{"formula": "rhombohedral BaSrPdGa", "sg": "R3m", "case": "(11-20) surface plane, 6.7 Å thick", "xc": "rev-vdW-DF2", "N(E) within ~0.2 eV of E_F [states/eV per atom]": 0.986}
{"formula": "orthorhombic Ba3CaTe4", "sg": "Cmmm", "xc": "PET-MAD-S 1.6 (machine-learned potential)", "V/N [A^3/atom]": 40.8}
{"formula": "monoclinic RbSnCl3", "sg": "P2_1/m", "case": "(100) surface plane, 22.0 Å thick", "xc": "r2SCAN", "computed E_g (direct) [eV]": 3.607}
{"formula": "orthorhombic GaAsO4", "sg": "C222_1", "case": "(110) surface plane, 15.0 Å thick", "xc": "optPBE-vdW", "computed VBM–CBM gap [eV]": 3.35}
{"formula": "half-Heusler TiNiSb", "case": "point defect Co_{Ni}, 1/8 substitution", "xc": "PBEsol+DMFT", "largest long-lived d-shell local moment in the paramagnetic state [μ_B]": 0.322, "highest instantaneous on-site magnetic moment of the d electrons [μ_B]": 1.674}
{"formula": "tetragonal Ti5Ge2Sb", "sg": "I4/mcm", "case": "point defect V_{Ge}^{0}, 32-atom cell, μ_i = μ_i(pure element)", "xc": "LDA", "remark": "doubtful: it includes the strain energy of another functional's geometry", "formation enthalpy [eV]": 3.72}
{"formula": "HfCo6Zn5", "sg": "Cmmm", "case": "(010) surface, 6.1 Å film", "xc": "PBEsol+SOC", "electron work function [eV]": 4.77}
{"formula": "BPSe4", "sg": "I-4", "case": "(100) surface, 11.2 Å film", "xc": "HSE06", "computed E_g (direct) [eV]": 2.121}
{"formula": "ScCoTiSi2", "sg": "C2/m", "case": "(010) surface, 3.9 Å film", "xc": "MACE-MPA-0 (machine-learned potential)", "specific surface energy [J m⁻²]": 1.95}
{"formula": "scheelite-type LuVO4", "case": "(101) surface plane, 4.5 Å thick", "xc": "PBEsol", "electron affinity χ [eV]": 3.68}
{"formula": "trigonal Al7InP8", "sg": "P-3m1", "xc": "PET-OMat-S (machine-learned potential)", "heat of formation [eV atom⁻¹]": -0.28}
{"formula": "tetragonal Ta2Ge", "sg": "I4/mcm", "xc": "r2SCAN", "heat of formation [eV atom⁻¹]": -0.33}
{"formula": "orthorhombic MoIr2Co", "sg": "Cmcm", "xc": "LDA", "N(E) within ~0.4 eV of E_F [states/eV per atom]": 0.853}
{"formula": "cubic double perovskite Sr2AlTaO6", "case": "point defect Ca_{Sr}, 1/8 substitution", "xc": "mTASK", "computed largest E_g near the Fermi energy [eV]": 4.923, "computed E_LUMO − E_HOMO [eV]": 4.923}
{"formula": "tetragonal Mg3HfPd4", "sg": "P4/mmm", "xc": "r2SCAN", "cell length a [Å]": 3.263, "c lattice constant [Å]": 12.40, "ρ [g/cm^3]": 8.516, "mean nearest-neighbor separation [Å]": 2.761, "min. internuclear distance [Å]": 2.744}
{"formula": "TaNb2Mo3", "sg": "Pmma", "case": "(100) surface, 9.1 Å film", "xc": "r2SCAN+SOC", "electron work function [eV]": 4.61}
{"formula": "Cu5Sb", "case": "slab model of the (010) surface, roughly 8 Å in thickness, outermost Sb sites occupied by Bi", "xc": "HSE06", "remark": "doubtful", "N(E) within ~0.2 eV of E_F [states/eV per atom]": 0.161}
{"formula": "rock-salt InN", "sg": "Fm-3m", "case": "point defect F_{N}, 1/16 substitution", "xc": "r2SCAN", "cell length a [Å]": 4.712, "average distance from the dopant site to its 6 nearest neighbors [Å]": 2.469, "ΔV/V (per-atom volumes) [%]": 3.267}
{"formula": "monoclinic CdHgZn2Te4", "sg": "Cm", "xc": "HSE06", "cell length a [Å]": 16.63, "unit-cell parameter b [Å]": 4.479, "c lattice constant [Å]": 7.778, "ρ [g/cm^3]": 6.172, "mean nearest-neighbor separation [Å]": 2.711, "lattice angle β of the conventional cell [°]": 117.6}
{"formula": "orthorhombic YScIr", "sg": "Pnma", "case": "(001) surface plane, 12.8 Å thick", "xc": "vdW-DF3-opt2", "remark": "doubtful: it includes the strain energy of another functional's geometry", "specific surface energy [J m⁻²]": 1.29}
{"formula": "monoclinic SbS2", "sg": "C2/m", "case": "two-dimensional (2D) nanosheet, number of layers: 2", "xc": "LDA", "remark": "doubtful", "electron affinity χ [eV]": 4.23}
{"formula": "orthorhombic Hf6CuZn5", "sg": "Immm", "case": "(001) surface plane, 6.9 Å thick", "xc": "rev-vdW-DF2", "N(E) within ~0.2 eV of E_F [states/eV per atom]": 1.048}
{"formula": "orthorhombic Rh4Cu2Ag3", "sg": "Immm", "xc": "SOGGA", "remark": "doubtful: it includes the strain energy of another functional's geometry", "mixing enthalpy with respect to I4/mmm Rh4Cu5 and I4/mmm Rh4Ag5 [meV per atom]": 36.16}
{"formula": "hexagonal ZrNbRuC", "sg": "P-6m2", "case": "(11-20) surface plane, 7.8 Å thick", "xc": "HSE12s", "N(E) within ~0.2 eV of E_F [states/eV per atom]": 0.348}